| compound | case | theory | remark | result |
|---|---|---|---|---|
| cubic GaSb | zirconium substituting for gallium (Zr_Ga) | r2SCAN+rVV10 | this charge state isn't settled | r_min(Zr–Ga), charge state q = -1 2.81 Å; displacement of Zr from the lattice site in charge state -1 2.45 Å |
| the reaction SiHCl3* → SiHCl2* + Cl* on Si-terminated TiSi(210) (axes b < c < a) | - | harmonic transition-state theory on rev-vdW-DF2 | this method missed its lab check on barriers; the barrier may be too low, as DFT didn't follow the whole path | lg(k_fwd/s⁻¹) at 200 °C 10.3; lg(k_fwd/s⁻¹) at 300 °C 10.7; lg(k_fwd/s⁻¹) at 400 °C 11.0; log10 k_b (s⁻¹ per site, unit coverages) at 300 °C 4.8; log10 of the reaction probability per gas-surface collision at 300 °C 0.0 |
| F on O's site in amorphous InGaZnO4 | at an O site originally bonded to Ga at 1.82 Å, In at 2.10 Å, In at 2.11 Å, Fermi level at the conduction band minimum, against ½F2 and ½O2 | HISS | a learned potential made the glass; not checked against measurements; one site in one model; includes a lasting rearrangement of the glass | formation energy of the defect in the -1 charge state 0.51 eV |
| the aqueous oxidation of the Si-Si bond of SiH(SiH3)(OH)-SiH3 (a cluster model of silicon) by H2O2 | 3 further explicit waters, etchant at 1 mol/L, one-step oxidation | LC-ωPBE-D3(BJ)/SMD//B3LYP-D4 | this method missed its lab check; a lower path may exist | overall free-energy barrier ΔG‡ (25 °C, largest climb from the reactants or any earlier minimum) 126.9 kJ/mol; log10 of the reaction rate per bond in 1/s from the Eyring equation at 25 °C with 1 M etchant -9.4 |
| hydrogenated amorphous silicon carbon nitride (SiCN:H) with 39 at.% H (model composition Si36N22C28H54) | reaction Si-N + CH3OH → Si-OCH3 + H-N of one molecule with one Si-N bond, lowest located in a site search for this bond type | r2SCAN+rVV10 | barely checked against measurements; the glass is a bond-switching model; probably about 0.2 eV too low, to judge by coupled cluster on molecules; the attacked bond doesn't fully break | E_TS (vs. free gas + empty glass) 0.34 eV |
| (Mg, Si)-codoped w-AlN with Mg on 8.33% and Si on 8.33% of cation sites | (0001) film, 0% epitaxial strain, one Al40Mg4Si4N48 SQS supercell, single-domain state | DFT (PBEsol) | not checked against measurements | elastic stiffness coefficient c11 (Voigt notation) 362 GPa; elastic stiffness coefficient c12 (Voigt notation) 132 GPa; elastic stiffness coefficient c13 (Voigt notation) 105 GPa; elastic stiffness coefficient c33 (Voigt notation) 334 GPa; elastic stiffness coefficient c44 (Voigt notation) 106 GPa |
| Si adatom on the mixed Ir/Si-terminated IrSi(010) surface (MnP structure) | unreconstructed | RPBE | not checked against measurements; the perfect crystal would probably distort at 0 K; this ideal face wouldn't be stable in equilibrium; the crystal distorts easily, so it may depend on the cell; may not be converged with the cell's size | effective formation energy with chemical potentials set by the stoichiometric bulk crystal at 300 °C 0.80 eV |
| beta-AgMgSb | r2SCAN-optimized geometry | hybrid DFT (HSE06) | - | ballistic conductance per unit area across the (001) plane 0.0954 ×10¹⁵ S/m²; ballistic conductance per unit area across the (100) plane 0.100 ×10¹⁵ S/m²; ballistic conductance per unit area across the (110) plane 0.110 ×10¹⁵ S/m²; ballistic conductance per unit area across the (101) plane 0.107 ×10¹⁵ S/m²; ballistic conductance per unit area across the (111) plane 0.112 ×10¹⁵ S/m² |
| Al adsorbed on free-standing single-layer GaSe | - | rev-vdW-DF2 | a carrier spreads over the cell; not checked against measurements | binding energy of the free neutral atom to the sheet (positive if bound) 1.14 eV |
| an isolated pair of neutral Sr and Au atoms | lowest electronic state found, spin-unrestricted | scalar-relativistic r2SCAN | - | number of excess majority-spin electrons at a distance of 2.4 Å 1 |
| clean, unfunctionalized surface of amorphous Al2O3 | MoF6 adsorbed, 1.11 nm² of surface per supercell | ωB97M-V//r2SCAN+rVV10 | not checked against measurements; one patch of a glass that a learned potential made; the adsorbed molecule has a nearly broken bond | adsorption energy of the intact molecule, negative when bound -2.52 eV |
| vapor-phase oxidative addition (OA) step IrCl(CO)3 + SiH4 → IrH(SiH3)Cl(CO)3 | - | transition-state theory with Eckart tunneling on ωB97M-V//ωB97X-D3(BJ) | this method missed its lab check on rates; may be far slower at low pressure | log10 rate constant (cm3 molecule-1 s-1, 100 °C, high-P limit) -15.3; log10 rate constant (cm3 molecule-1 s-1, 200 °C, high-P limit) -14.8; log10 rate constant (cm3 molecule-1 s-1, 300 °C, high-P limit) -14.4; log10 rate constant (cm3 molecule-1 s-1, 400 °C, high-P limit) -14.2 |